Task: estimate the HSE06 ΔSCF on r2SCAN+rVV10 geometries result for a surface Ge atom (bonded to 3 Ge, and to N of the adsorbate; 0.1 Å above the adsorbate-free surface's top heavy atom) beside the adsorbed product of the step Ge-H* + SiH3(NiPr2) → Ge-NiPr2* + SiH4 on Ge(100)-(2×1) with two H atoms per dimer, one at each end (adsorption density 0.78 nm⁻²) (remark: a 3p hole stands in for the 3d one; the product may have lower forms).
Answer: binding energy E$_b$ of the germanium 3d5/2 level with respect to the vacuum level of the surface without adsorbates (calibrated to one measured line) 34.05 eV and E$_B$(Ge 3d5/2) − E$_B$(substrate Ge 3d5/2) 0.34 eV